Compound & Symmetry & Theory & Remark & Highest zone-center phonon frequency [cm-1] \\
\hline
AgCu$_{2}$Al & P4/mmm, #123 & MACE-MPA-0 (machine-learned potential) & without LO-TO splitting & 250 \\
C$_{20}$H$_{14}$N$_{2}$S$_{6}$ & P2$_{1}$/c, #14 & HSE06+D3(BJ) & without LO-TO splitting & 3222 \\
Pt$_{2}$Zn & Fd$\bar{3}$m, #227 & PET-OMAD-S (machine-learned potential) & without LO-TO splitting & 294 \\
Cd$_{2}$ZnS$_{2}$Te & P3m1, #156 & PBEsol & without LO-TO splitting & 296 \\
BaFeCoP$_{2}$O$_{8}$ & R3, #146 & CHGNet 0.3.0 (machine-learned potential) & without LO-TO splitting & 1031 \\
Ti$_{5}$Cu$_{3}$Ga$_{2}$ & P3m1, #156 & PET-OMat-S (machine-learned potential) & without LO-TO splitting & 247 \\
SnPb$_{2}$Si$_{13}$ & P$\bar{4}$2m, #111 & MACE-MPA-0 (machine-learned potential) & without LO-TO splitting & 408 \\
TiW$_{6}$Al & R$\bar{3}$m, #166 & HSE06 & without LO-TO splitting & 320 \\
Co$_{4}$PdFe & Pmm2, #25 & MACE-MPA-0 (machine-learned potential) & without LO-TO splitting & 223 \\
Cr5Co3 & Cmmm & MACE-MPA-0 (machine-learned potential) & without LO-TO splitting & 238 \\
TiAg2Al & Fm-3m & AM05 & without LO-TO splitting & 246 \\
Ag$_{2}$InAlS$_{2}$TeSe & P1, #1 & PET-MAD-S 1.6 (machine-learned potential) & without LO-TO splitting & 431 \\
La$_{2}$TiZnSb$_{2}$O$_{2}$ & P$\bar{4}$m2, #115 & PBEsol & without LO-TO splitting & 401 \\
MoIr$_{3}$Ni$_{2}$ & C2/m, #12 & MACE-MPA-0 (machine-learned potential) & without LO-TO splitting & 201 \\
KAu2As & Cmcm & PET-MAD-S 1.6+D3(BJ) (machine-learned potential) & without LO-TO splitting & 280 \\
CuRhSnSe$_{4}$ & Imma, #74 & MACE-MPA-0 (machine-learned potential) & without LO-TO splitting & 218 \\